First-principles data

## NaLi3MnH6 (space group R-3m, no. 166)
r²SCAN results
maximum integrated spin magnetization within an atomic sphere: 0.76 μB

## Ba2LaOsO6 (space group Fm-3m, no. 225)
r²SCAN results
maximum integrated spin magnetization within an atomic sphere: 1.35 μB

## CoPd4Ag (space group P4/mmm, no. 123)
r²SCAN results
maximum integrated spin magnetization within an atomic sphere: 2.29 μB

## V6O5F19 (space group Cm, no. 8)
r2SCAN+U+rVV10 results
maximum integrated spin magnetization within an atomic sphere: 0.74 μB